1. AlNP₂Sb₂ in P3m1, no. 156: DFT (PBE) cell volume per atom 23.8 A^3/atom
2. thortveitite-type Ge₂In₂O₇, -1% uniaxial strain along [010]: HSE06@PBE calculated minimum direct band gap 3.788 eV [experiment: unstrained Ge2In2O7 (C2/m): band gap 4.43 eV]
3. F₅P in I4/m, no. 87: HSE06@PBE calculated energy gap 8.56 eV
4. La3FeAl2O9 in P4/mmm, -3% biaxial strain in the (001) plane: MACE-MPA-0 (machine-learned potential) strain energy E_s 24.33 meV/atom, mean in-plane stress σ_∥ (positive = tensile) -11.99 GPa
5. ScAlN2 in R-3m, +3% uniaxial strain along [11-20]: optB88-vdW (remark: doubtful) conduction-band effective mass 0.40 m_0
6. cubic Sn₃Y: WC lowest q = 0 optical phonon frequency ν_opt (minus sign if imaginary) 72.98 cm⁻¹
7. LiInO2 in I41/amd, -2% uniaxial strain along [001]: LDA (VWN) calculated minimum direct band gap 2.604 eV
8. CaCdBr4 in P2/m, +1.5% uniaxial strain along [001]: PBE+D3(BJ) d_max from Ca to its first coordination shell 2.909 Å, average Poisson strain -0.448 %
9. Al₂BaO₆Zr in R32, no. 155: DFT (PBEsol) cell volume per atom 10.7 A^3/atom
10. Zn2SSe in R3m, +2.25% uniaxial strain along [1-100]: DFT (PBE) calculated energy gap 1.27 eV
11. MgSe₃Zn₂ in Imm2, no. 44: SevenNet-l3i5 (machine-learned potential) Hill-averaged shear modulus G_H 17.24 GPa, E_VRH 46.48 GPa, Hill-averaged Poisson ratio 0.348, aggregate compressional wave velocity V_P 4.110 km s⁻¹, transverse acoustic velocity v_T in polycrystalline form 1.984 km s⁻¹, Debye temperature (elastic) 227.8 K
12. MnNiZn₂ in P4/mmm, no. 123: MACE-MPA-0 (machine-learned potential) formation energy -0.10 eV atom⁻¹
13. 1T-HfSe2 in P-3m1, +3.6% shear strain between [11-20] and [0001]: optB88-vdW (remark: doubtful) conduction-band effective mass 0.45 m_0
14. HfO₉Sr₃Ti₂ in P3̄m1, no. 164: MACE-MPA-0 (machine-learned potential) C44 105.4 GPa
15. O₃PbZr in Amm2, no. 38, -2.4% uniaxial strain along [100], other dimensions held: DFT (PBE) average nearest-neighbor distance ⟨d_NN⟩ 2.091 Å, shortest Pb nearest-neighbour distance 2.363 Å, d_max from Pb to its first coordination shell 2.639 Å
16. TaTe₂, sheet, +3% biaxial strain in its plane: DFT-LDA D(E) averaged from about 0.2 eV below to about 0.2 eV above E_F 0.928 states/eV per atom, strain energy E_s 18.52 meV/atom, average in-plane stress σ_2D (+ tensile, − compressive) 2.829 N/m